Calculations on the (100) face of Nb2WMo8 [C2/m, no. 12] (7.8 Å film) with PBEsol yield a N(E) within ~0.2 eV of E_F of 0.979 states/eV per atom.
Calculations on the (100) face of FeAsO4 (iron(III) arsenate) [Pmn2_1, no. 31] (8.7 Å film) with r2SCAN (remark: not the ground state) yield a ⟨d_NN⟩ of 1.737 Å, a film thickness measured between the outermost atomic centers of 8.298 Å and a minimum nearest-neighbour distance of 1.669 Å.
With HISS, we obtain for O replacing P (O_P) (site 2 of 6) in GaB5P6 [P3m1, no. 156] (5.56% O) a N(E) within ~0.4 eV of E_F of 0.026 states/eV per atom.
With EAM (force field), we obtain for Ti3TaW4 [Cmm2] a VRH shear modulus G of 84.26 GPa, a polycrystalline Young's modulus (Hill) of 220.3 GPa, a ν_VRH of 0.307, a polycrystalline P-wave velocity of 4.807 km s⁻¹, a transverse sound velocity v_t of the polycrystalline aggregate of 2.535 km s⁻¹ and a Debye temperature from elastic wave velocities of 329.6 K.
Calculations on a neutral Se vacancy (V_Se) in NbMoS2Se2 [P-6m2, no. 187] (24-atom cell) with r2SCAN+D3(BJ) yield an average outward breathing displacement of the defect's nearest neighbours of -0.043 Å.
Calculations on the (001) face of Ba2AgO4 [I4/mmm, no. 139] (19.3 Å film) with HSE12s (remark: doubtful: it includes the strain energy of another functional's geometry) yield a surface formation energy of 0.48 J m⁻².
Calculations on the (110) surface of USeTe [Pnma] (3.7 Å film) with PBEsol yield a WF of 4.69 eV.
With PBEsol, we obtain for NdCoSi3 [I4mm] a N(E) within ~0.2 eV of E_F of 1.152 states/eV per atom, a spin polarisation in the vicinity of the Fermi level of 71.76 % and a max. atomic spin moment m_s of 3.096 Bohr magnetons.